First-principles data

* C3H6O (P21/c): r²SCAN+D4 computed band-gap energy 3.95 eV
* Mg3HfCo8 (P3m1): PBEsol+DMFT computed band-gap energy 0.00 eV
* PtCoAs (F-43m): HSEsol computed band-gap energy 0.00 eV
* Sn2TiLiO6 (I4/m): v2-sregTM computed band-gap energy 0.00 eV
* IrPtBa2Sb2 (P-6m2): HSEsol computed band-gap energy 0.00 eV
* ordered Ba0.5Sr0.5SnSe2 (P2/m): DD-PBE0 computed band-gap energy 1.52 eV
* BaSeP2O8 (C2/m): HSE06 computed band-gap energy 4.40 eV
* RhSrRbF6 (F-43m): HSE06 computed band-gap energy 4.71 eV
* C6H4BBrO2 (C2/c), -2.25% biaxial strain in the (001) plane: HSE06+D3 computed band-gap energy 4.77 eV
* YHCl2 (P63/mmc), +1% uniaxial strain along [1-100], other dimensions held: HSE06+D3(BJ) computed band-gap energy 5.31 eV
* B2 NiMn: PBEsol+SOC computed band-gap energy 0.00 eV; vs experimental value: NiMn (L1_0, P4/mmm): band gap 0 eV (a metal, no gap)
* 3R-tungsten disulfide (R3m), +1.5% shear strain between [1-100] and [11-20]: GFN1-xTB (tight binding) computed band-gap energy 1.83 eV; vs experimental value: unstrained WS2 (3R, R3m): optical gap 2.07 eV
* Nb2CSe2 (R-3m), on the lattice of Nb2CS2: r²SCAN+D3(BJ) computed band-gap energy 0.00 eV
* Bi2CN2O2 (P-3m1), on the lattice of Y2CN2O2: HSE06 computed band-gap energy 2.66 eV
* C2H6Zn (P21/c): HSE06+D3 computed band-gap energy 5.46 eV
* B1 magnesium sulfide: TASK computed band-gap energy 5.12 eV